## ZnHf5Sb3 [P63/mcm]
r²SCAN results
atomic volume: 20.2 A^3/atom

## α-Ta2C [P-3m1]
r²SCAN results
electrical resistivity due to phonon scattering at room temperature in the direction of highest conductivity, calculated with r²SCAN: 11.96 μΩ-cm
r2SCAN electrical resistivity anisotropy ratio (max/min): 1.26
r2SCAN electron-phonon resistivity at 77 K in the Ziman approximation: 1.83 μΩ-cm
phonon-limited temperature coefficient of resistivity α (r2SCAN, 300 K): 0.408 % per K
Drude relaxation time at room temperature (r2SCAN): 23.8 fs
r2SCAN plasma frequency: 3.85 eV

## RhGd [Pm-3m], (211) surface
r²SCAN results
workfunction: 3.12 eV

## HgAg2SiSe4 [I-4]
r²SCAN results
magnetic moment per atom: 0.00 μB per atom

## WGd6O12 [R-3]
Boltzmann equation in r2SCAN results
remark: without scattering by spins
ratio of κ_L in the most conductive direction to that in the least conductive at room temperature (Boltzmann transport, r²SCAN): 1.29
r2SCAN BTE phonon thermal conductivity κ_ph in the direction of poorest heat conduction at room temperature: 3.65 W/(m K)
Tr(κ_L)/3 (r2SCAN, T = 300 K): 4 W/(m K)

## Pd2Pr3Ge3 [Cmcm]
r²SCAN results
width of the spectral range with hyperbolic behavior: 0.00 eV
chroma √(a*² + b*²): 7
lightness in CIE L*a*b* colour space: 71
red–green coordinate a*: 2
b* value: 6
smallest principal plasma frequency ħω_p: 1.24 eV

## BiHg8 [P-1]
r2SCAN+rVV10 results
atomic volume: 26.4 A^3/atom

## Zn4Ca3Ge4 [Immm]
r²SCAN results
width of the spectral range with hyperbolic behavior: 0.12 eV
chroma √(a*² + b*²): 4
lightness in CIE L*a*b* colour space: 79
red–green coordinate a*: 0.00
b* value: -4
smallest principal plasma frequency ħω_p: 1.33 eV

## Ca2PF [Pmmn]
r²SCAN results
atomic volume: 21.2 A^3/atom

## AlGa2N3 [Cmc21]
r²SCAN results
shear modulus μ: 120 GPa
E-modulus: 300 GPa

## Y3GePo2 [P-3m1]
r²SCAN results
atomic volume: 29.9 A^3/atom

## L21 AlNbCo2
r2SCAN+DMFT at 600 K with a fixed double counting, paramagnetic, with an assumed rate for phonons results
ρ(T = 600 K) calculated within DMFT: 126 μΩ-cm

## Sc2Ge2O7 [P-1], (001) surface
r²SCAN results
VBM depth below vacuum: 7.58 eV

## Al3Ba3P5 [R-3c]
Boltzmann equation in r2SCAN+rVV10 results
ratio of coherence conductivity κ_c to total lattice thermal conductivity κ_L at room temperature (BTE with the r2SCAN functional): 15.62 %
maximum-to-minimum directional phonon thermal conductivity ratio at room temperature from vdW-corrected r²SCAN: 1.28
smallest principal value of the lattice thermal conductivity tensor at room temperature from r²SCAN with van der Waals interactions: 1.27 W/(m K)
mean relative phonon linewidth at room temperature (dispersion-corrected r2SCAN): 1.8 %
mean κ_lat at room temperature obtained by solving the phonon Boltzmann equation with r2SCAN force constants: 1.39 W/(m K)

## Sb2TeSe2 [R-3m]
Boltzmann equation in r2SCAN+rVV10 results
⟨Γ/ω⟩ (phonon BTE, r2SCAN, 300 K): 24.85 %

## WVMg2O6 [P1]
HSE06, on the structure from r2SCAN+U+rVV10 results
electronic contribution to the dielectric constant: 5.20

## Ti6AgCs5Se27 [P31c]
r2SCAN+rVV10 results
ρ_calc: 4.75 g/cm³
energy above the convex hull of competing phases: -14 meV per atom
cohesive energy per atom: 3.79 eV atom⁻¹

## TaLiSiO5 [P21/c]
r²SCAN results
shear modulus μ: 66 GPa
E-modulus: 171 GPa

## BaRh2Si9 [C2/c]
Boltzmann equation in the hybrid HSE06 results
wave-like tunneling fraction of κ_L at room temperature from the Boltzmann transport equation with HSE06: 3.44 %
phonon ⟨Γ/ω⟩ at room temperature (HSE06, BTE): 0.78 %

## orthorhombic GeS [Pnma], scheme: MBD-FI, parts: layers
HSE06+TS (on r2SCAN+D4's structures) results
HSE06 exfoliation energy E_exf with TS dispersion correction: 31.0 meV/Å^2

## wurtzite-derived ZnSiN2
a learned potential, quasi-harmonic to first order, on a structure that the potential relaxed and DFT didn't results
linear thermal expansion coefficient α_c at room temperature calculated with a machine learning interatomic potential: 3.3 ppm/K

## In2AsS [P4/mmm]
r²SCAN results
electrical resistivity of a square nanowire 8 nm wide at room temperature (r2SCAN, with any SOC correction): 26.1 μΩ-cm
electron Drude lifetime τ_D at room temperature from r2SCAN, with spin–orbit correction if any: 8.2 fs
electron-phonon resistivity at 77 K in the Ziman approximation: 2.69 μΩ-cm
r²SCAN intraband plasma frequency with spin-orbit coupling correction, if any: 5.92 eV
temperature coefficient of the phonon-limited resistivity at room temperature (r2SCAN, with any spin-orbit correction): 0.359 % per K
resistivity along the most resistive direction divided by that along the least resistive (r²SCAN, any spin-orbit correction included): 1.23

## GaVTiC [P63mc]
r²SCAN results
incompressibility: 172 GPa

## AlNi4Y2Si3 [P-4m2]
r²SCAN results
ΔE_f: -0.83 eV atom⁻¹